In6NAs5 (P3m1), neutral antisite In on the As sublattice (site 5 of 5), 36 atoms/cell by r2SCAN -> theoretical energy of the lowest unoccupied state relative to the highest occupied state 0.000 eV
Ga6NP3As2 (Pm) by PBEsol -> atomic volume 19.2 Å^3/atom
ScNiC2, thin (100)-oriented layer, thickness ~8 Å, Cu replacing the outermost Ni atoms by rMS-RPBEl (remark: doubtful) -> work function Φ 3.83 eV
BaScSn (P4/nmm), (100) surface, 5.0 Å film by r2SCAN -> surface energy σ 0.73 J/m^2
InAl2C (P63/mmc), Zn substituting for In, on 1 of 8 sublattice sites by HSE06 -> ΔE_sub 0.14 eV
Nb4VMn5 (P4/mmm), (110) face, 8.5 Å thick layer by PET-OMat-S (machine-learned potential) -> surface energy σ 2.35 J/m^2
Ti5Pt3 (P-4m2), Cu substituting for Pt (12-fold site), on 1 of 12 sublattice sites by HSE06 -> density of states within about 0.4 eV of the Fermi energy 0.511 states/eV per atom
Ti3Cr2C2N3 (R-3m), neutral C vacancy, 40-atom cell, from the pure elements by PBEsol -> defect formation enthalpy ΔH_f 0.30 eV
Li2PdBr6 (P-31m), free-standing 2D crystal, 3L by TASK -> electron affinity (EA) 5.86 eV
NbAu8 (I4/mmm) by PET-OMAD-S (machine-learned potential) -> atomic volume 17.0 Å^3/atom
Na2TlPO4 (I-42m), S substituting for O, on 1 of 16 sublattice sites by LDA (remark: doubtful: it includes the strain energy of another functional's geometry) -> ΔE_sub 3.09 eV
PbFAt, Ag substituting for Pb in a sheet, on 1 of 8 sublattice sites by HSE06 (remark: doubtful) -> net spin magnetization integrated over the cell 0.496 μ_B, largest single-site spin moment (m_max) 0.098 μ_B